Simulation summary

With B3LYP-D4/C-PCM with no outer waters, we obtain for [GeF(OH)$_4$]⁻ in aqueous solution (five-coordinate TBP, S = 0) a highest harmonic wavenumber of 3800 cm-1. With a collision-limit estimate on PBE0-D3(BJ) with Lindemann falloff, we obtain for the gas-phase reaction CH3NHCH2CH2N(CH3)CH3 → CH3N(CH2)CH3 + CH3NHCH2 (remark: not checked against measurements) a log10 of an upper bound on the rate constant in s⁻¹ (300 °C, in 100 Pa of N2) of -5.1. With harmonic transition-state theory on rev-vdW-DF2, we obtain for the reaction I2* → 2 I* on Si-terminated CoSi2(111) (remark: this method missed its lab check on barriers; the path may rise further; only an estimate, as no saddle converged) a log10 of the forward rate constant in s⁻¹ (200 °C) of 12.2, a log10 of the forward rate constant in s⁻¹ (300 °C) of 12.2, a log10 of the forward rate constant in s⁻¹ (400 °C) of 12.2, a log10 of the backward rate constant in s⁻¹ (300 °C, per site at unit coverages) of -2.6 and a log10 of the reaction probability per collision from the gas (300 °C) of 0.0. With CCSD(T)//ωB97X-D3(BJ), we obtain for the gas-phase dissociative ionization e⁻ + MgCp(SH) → Mg(SH)⁺ + Cp + 2 e⁻ (remark: not checked against measurements) a thermochemical threshold energy at 0 K of 10.94 eV. With RPBE//r2SCAN+rVV10, we obtain for the removal of one surface atom as TiO2(g) on initially bare TiN(100), after replacing 5.6 N per nm² by 2 O each (0.71 nm² cell) (remark: not checked against measurements; a rebuilt layer, which a real surface needn't reach; an upper bound) a removal energy (at the easiest site found, with any ligands taken from the surface) of 5.72 eV. Calculations on an adlayer of NO on Si-terminated tetragonal WSi2(112) (1.24 nm² cell) with RPBE//rev-vdW-DF2 (remark: not checked against measurements; the surface itself rearranges; lies above a mixture of thinner and denser layers in rev-vdW-DF2) yield a mean adsorption energy per adsorbate (negative if bound) (8.0 per nm²) of -1.52 eV. Calculations on an O atom (bonded to 2 Si at 1.59 to 1.60 Å with an angle of 167°; 3.0 Å from the defect's centre; 5.9 Å into the amorphous SiO2 from the interface) at interstitial H (charge +1; 5.1 Å into the amorphous SiO2 from the interface) in a stack of Si(111)–SiO$_2$ interface with r2SCAN ΔSCF on HSE06 geometries (remark: atoms' shifts narrowly missed their lab check; one small model of the interface) yield a core-level O 1s binding-energy shift (relative to the mean line inside the amorphous SiO2 without the defect) of 0.82 eV. With r2SCAN molecular dynamics, we obtain for one impact of a neutral 15 eV Ar atom on clean Ru(0001) surface (0° off normal, aimed 0.1 Å from the uppermost Ru, initial line of flight 0.10 Å from top Ru and 1.48 Å from Ru at depth 2.0 Å, T$_{sub}$ = 0 K) (remark: one trajectory, not a mean) a greatest depth of the Ar (below the host's highest atom, negative above it) of -1.50 Å, a closest approach of the projectile to any Ru atom of 1.61 Å and a greatest recoil energy of any of the slab's Ru atoms of 8.18 eV. Calculations on the vacancy–Al complex (V$_{\mathrm{Zn}}$–Al$_{\mathrm{Ga}}$) in indium gallium zinc oxide (space group P2/m) (Ga and Zn ordered in rows, charge -1, spin 1/2, about C1 symmetry, nucleus: Ga with 5 O at 1.87 to 2.15 Å, 1.9 Å from the atom with the most spin) with HSE (remark: this charge is never the stable one; the isotropic part lacks core polarization) yield an isotropic ⁶⁹Ga hyperfine coupling a of -96.7 MHz and an axial ⁶⁹Ga hyperfine coupling b (A∥ = a + 2b) of -1.08 MHz. With HSE06 on r2SCAN geometries, we obtain for an O atom (bonded to 1 In, 1 Ga and 1 Zn at 1.79 to 2.05 Å) in a-InGaZnO (In:Ga:Zn = 1:2:1) (sample 4, generated by quenching, no defect introduced) (remark: such values missed their lab check; a learned potential made the glass) a quadrupole coupling C_Q of ¹⁷O of 5.26 MHz. With HSE06-D3(BJ)//r2SCAN+rVV10, we obtain for the reaction NH3(g) → NH2* + H* (dissociative adsorption; NH2 goes to the Si adatom and H to the Si rest atom) at an adatom and the nearest rest atom (bare Si and bare Si) on clean Si(111)-2×2 with adatoms (1.54 nm² supercell) (remark: r2SCAN+rVV10 missed its lab check on barriers; a spin crossing wasn't calculated) a transition-state energy (relative to the separated reactants) of -0.32 eV and a reverse barrier of 1.84 eV. With r2SCAN on HSE06 geometries, we obtain for interstitial N in HfZrO4 (space group Pc) (polar orthorhombic phase, Hf and Zr in alternate (001) planes, charge 0, spin 1/2, about C1 symmetry, nucleus: O with 2 Zr at 2.10 to 2.37 Å and 2 Hf at 2.13 to 2.21 Å, 2.64 Å from the atom with the most spin) a quadrupole coupling eQVzz/h of ¹⁷O of -1.07 MHz and a net spin on the atom (in its Voronoi cell) of 0.018 electrons. Calculations on a Zn atom (bonded to 4 O; 3.25 Å from the defect) at an O vacancy holding one H (charge -1; as H on metal; the missing O was bonded to 1 Ga and 3 Zn; nearest metals Zn at 1.4 Å, Zn at 1.9 Å, Zn at 2.0 Å, Ga at 2.3 Å and Zn at 3.3 Å) in amorphous Ga-Zn oxide (Ga:Zn = 1:5) with HSE06 on r2SCAN geometries (remark: such values missed their lab check; a learned potential made the glass; it may ionize in a larger cell; metals trap two of the electrons, and in HSE06 such forms are almost never as stable as charge +1) yield a quadrupole coupling C_Q of ⁶⁷Zn of 29.8 MHz. Calculations on the loss of one O atom from adsorbed HCOO to the Mo(321) surface, leaving HCO* and O* with RPBE//rev-vdW-DF2 (remark: not checked against measurements) yield a reaction energy (each species adsorbed separately) of -0.81 eV. With ωB97M(2) with measured sublimation enthalpies and rev-vdW-DF2's formation energy of the solid, we obtain for the reaction Ru(tmm)(CO)3(g) + 1/3 Si3H8(g) → RuSi(s) + 2 C2H4(g) + 3 CO(g) + 1/3 H2(g) (tmm: trimethylenemethane) (remark: the same calculation in ωB97M-V missed its lab check) a reaction enthalpy at 298 K of 0.63 eV. Calculations on the H–Fe complex (H$_{\mathrm{i}}$–Fe$_{\mathrm{Ga}}$) in wurtzite gallium mononitride (space group P6$_3$mc) (charge +1, C3v symmetry, local vibrational mode: the 2nd highest of 3, a bend or wag of H across its bond to N, 2-fold degenerate) with HSE06 at r2SCAN's lattice yield a harmonic wavenumber of 800 cm-1.